First-principles data

Q: What does the study of a defect in DD-RSH-CAM (with r2SCAN+rVV10's lattice and size correction) give for a Cl vacancy in MgCsCl$_3$ (#194)?
A: The anion-vacancy donor transition level below E$_C$ calculated with DD-RSH-CAM is 2.60 eV, the defect acceptor level above the VBM (DD-RSH-CAM) is 6.99 eV and the deepest defect level from the nearest band edge (DD-RSH-CAM) is 2.60 eV.

Q: What does the study of a defect in DD-RSH-CAM (with r2SCAN's lattice and size correction) give for a N vacancy in chalcopyrite BeSiN$_2$?
A: The anion-vacancy donor transition level below E$_C$ calculated with DD-RSH-CAM is 0.60 eV, the defect acceptor level above the VBM (DD-RSH-CAM) is 5.65 eV and the deepest defect level from the nearest band edge (DD-RSH-CAM) is 1.49 eV.